First-principles data

[ωB97X-D3(BJ)] gas-phase abstraction Ru(dmbd)(CO)3 + OH → Ru(CH3C(CH2)C(CH2)CH2)(CO)3 + H2O, dmbd: 2,3-dimethylbutadiene: 298 K reaction entropy at 1 bar = 12.1 J/(mol K), zero-point energy correction to the reaction enthalpy = -2.8 kJ/mol
[ωB97X-D3(BJ)] Al(CH3)2 + H2O abstraction channel of the gas-phase AlH(CH3)2 + OH reaction: 298 K reaction entropy at 1 bar = -1.0 J/(mol K), zero-point energy correction to the reaction enthalpy = 14.4 kJ/mol